{"compound": "hydroxyl-covered MgO(111) bearing 13.1 bridge-bonded OH per nm²", "system": "Mg atom (in C5H5MgO3; bonded to C, and to 3 O of the surface) of the adsorbed product of the step O-Mg(C5H5)* + O3 → O-Mg(C5H5O3)* (earlier: MgCp2 binds at O-H and loses Cp as CpH), adsorbed at an areal density of 1.09/nm²", "method": "PBEsol ΔSCF on r2SCAN+rVV10 geometries", "remark": "its lab check passed, but had no case like this; the product may have lower forms", "Mg 2p3/2 BE shift from the substrate signal [eV]": 0.70}
{"compound": "bare NiAl(110)", "system": "Mg atom (bonded to 5 C, and to 2 Ni and Al of the surface) of adsorbed MgCp2 (with a ligand detached from its metal), coverage 1.08 per nm²", "method": "RPBE ΔSCF on r2SCAN+rVV10 geometries", "remark": "not checked against measurements; partly dissociated, with a bond stretched by over 18%", "core-level Mg 2p3/2 binding-energy shift (relative to Mg bonded to 10 C in gaseous MgCp2, after adding the adsorbate-free surface's work function) [eV]": -1.54}
{"compound": "Si₀.₅Ge₀.₅(100)-(2×1) with the dangling bond of every dimer atom saturated by one H", "system": "Mg atom (in C5H5Mg; bonded to 5 C, and to Si of the surface) of the adsorbed product of the step Si-H* + MgCp2 → Si-Mg(C5H5)* + CpH, adsorbed at an areal density of 0.82/nm²", "method": "r2SCAN ΔSCF on r2SCAN+rVV10 geometries", "remark": "not checked against measurements; one random arrangement of the alloy; the product may have lower forms", "core-level Mg 2p3/2 binding-energy shift relative to Mg bonded to 10 C in gaseous MgCp2 [eV]": -1.37, "initial-state part of the Mg 2p3/2 shift (relative to Mg bonded to 10 C in gaseous MgCp2) [eV]": 0.65, "final-state (screening) part of the Mg 2p3/2 shift (relative to Mg bonded to 10 C in gaseous MgCp2) [eV]": -2.02}